{"formula": "tetragonal Y4P3S", "sg": "I4/mmm", "xc": "r²SCAN", "average volume per atom [A^3/atom]": 22.4}
{"formula": "monoclinic Sc6O5", "sg": "C2/m", "xc": "r2SCAN+rVV10", "formation enthalpy [eV/atom]": -2.92}
{"formula": "Ni2Te", "sg": "P-3m1", "case": "(0001) surface, no spin", "xc": "r2SCAN+rVV10", "workfunction [eV]": 4.24}
{"formula": "triclinic Y36CrMo5O72", "sg": "P-1", "xc": "r²SCAN", "average volume per atom [A^3/atom]": 13.4}
{"formula": "rock-salt ScP", "sg": "Fm-3m", "case": "(100) surface", "xc": "r2SCAN+rVV10", "workfunction [eV]": 4.47}
{"formula": "B20 rhenium monosilicide (2 1 1)", "xc": "r²SCAN", "E_surf [J/m²]": 2.67}
{"formula": "Cr3Si4", "sg": "I4/mmm", "case": "(110) surface, no spin", "xc": "r²SCAN", "E_surf [J/m²]": 1.93}
{"formula": "tetragonal BaGaAlS4", "sg": "P4/nbm", "xc": "r²SCAN", "compression modulus [GPa]": 35}